DFT results

1. GaB2N3 (Imm2): DFT (PBEsol) E_f -0.92 eV atom⁻¹
2. TiHfTaNbO8 (P-1): DFT (PBE) largest single-site spin moment (m_max) 0.683 μB
3. ordered PtSSe0.5Te0.5 (Cm): r2SCAN meta-GGA N(E) within ~0.2 eV of EF 0.183 states/eV per atom
4. PtNiGeSi (Pm), neutral nickel antisite on the germanium site (8-fold site), 32-atom simulation cell, with respect to the elemental phases: r2SCAN meta-GGA (remark: doubtful: it includes the strain energy of another functional's geometry) formation energy 1.06 eV
5. 2H-SnS2, two-dimensional crystal, 2L: HSE06@PBE electron affinity (EA) 4.97 eV; vs observed: SnS2 (P-3m1): electron affinity = 4.2 eV
6. ordered Si0.5Ge0.125Sn0.375 (R3m), aluminum on the silicon site (site 3 of 4), 25% Al doping: DFT (PBEsol) N(E) within ~0.4 eV of EF 0.201 states/eV per atom
7. ordered Hf0.75Ti0.25O2 (I-42m): DFT (PBE) E_f -3.43 eV atom⁻¹
8. HfSnO4 (010) (Pnc2), film 9.8 angstroms in thickness: HSEsol electron affinity (EA) 4.86 eV
9. Ta2VC3 (I4/mmm), (110) surface, 6.5 Å film: DFT (PBEsol) surface energy σ 1.71 J m⁻²
10. BiSbTe3 (P2/m), two-dimensional crystal, 2L: PBE+D3(BJ) electron affinity (EA) 4.35 eV
11. Ga5Al2PAs6 (R3m), neutral phosphorus self-interstitial, 42-atom simulation cell, with respect to the elemental phases: DFT-LDA formation energy 3.01 eV
12. Ge3C (R3m), Sb substituting for Ge (next to 3 C), 1 in 21: DFT-LDA N(E) within ~0.4 eV of EF 0.149 states/eV per atom
13. LuInAsCl, neutral arsenic antisite on the indium site in a sheet, 36-atom simulation cell, with respect to the elemental phases: r2SCAN meta-GGA (remark: doubtful: it includes the strain energy of another functional's geometry) formation energy 1.81 eV
14. B4P3N (P-43m): DFT (PBEsol) effective mass of electrons 0.44 mₑ
15. SnC (P63mc), neutral missing tin atom (site 2 of 2), 32-atom simulation cell, +0.8% equibiaxial strain parallel to (0001): DFT (PBEsol) average outward breathing displacement of the defect's nearest neighbours 0.233 Å, largest displacement of a host atom 0.250 Å
16. ordered Mg0.25Zn0.75S (Pmn21): SevenNet-0 (machine-learned potential) E_f -0.95 eV atom⁻¹